Simulation summary

1. diamond-cubic germanium (Fd-3m), arsenic-vacancy complex (V<sub>Ge</sub>–As<sub>Ge</sub>), at the measured lattice, charge 0, spin 1/2, about Cs symmetry, nucleus: Ge with 3 Ge at 2.47 to 2.55 Å, 3.52 Å from the atom with the most spin, mean of 2 alike: PBEsol on HSE06 geometries (remark: probably depends on the cell's size; sensitive to the k-mesh; the isotropic part lacks core polarization) isotropic ⁷³Ge hyperfine coupling a -25.2 MHz, axial ⁷³Ge hyperfine coupling b (A∥ = a + 2b) -1.59 MHz